DFT results

With r2SCAN, we obtain for Hf$_{3}$Pb (Pm$\bar{3}$m, cubic) a density of 14.00 g/cm³, a mean distance to the nearest neighbour of 3.146 Å, a lattice constant a of 4.449 Å and a mean distance from the Hf site to its 12 nearest neighbours of 3.146 Å.
Calculations on Pb3Zn2Te5 (R-3m) with optPBE-vdW yield a density of states within about 0.2 eV of the Fermi level of 0.111 states/eV per atom.
Calculations on In$_{3}$AsS$_{3}$ (Cm, monoclinic) with MACE-MPA-0 (machine-learned potential) yield a volume of 29.0 Å³ per atom.
Calculations on C$_{16}$H$_{10}$CdN$_{4}$S$_{4}$ (C2, monoclinic) with HSE06+D3(BJ) yield a calculated smallest direct gap of 3.743 eV.